Simulation summary

r2SCAN gives Zn6Sn3P8 (P-4m2) a ΔEf of -0.20 eV/atom.
HSEsol gives NaBi4Mg2O4F9 (Cmc2_1) a ΔEf of -2.50 eV/atom.
r2SCAN+rVV10 predicts that Sc3ZrCoRh3SbTe3 (Cm) has a ΔEf of -1.06 eV/atom.
r2SCAN+rVV10 predicts that TaNbAs2 (Imm2) has a ΔEf of -0.75 eV/atom.
r2SCAN gives Sc3Rh4In (Im-3m) a ΔEf of -1.01 eV/atom.
r2SCAN gives NaRhGeO4 (P2_1/m) a ΔEf of -1.59 eV/atom.
HSE06 gives GeSi3C4 (Pmc2_1) a ΔEf of -0.10 eV/atom.
SCAN predicts that WMoRu2 (Pmm2) has a ΔEf of 0.08 eV/atom.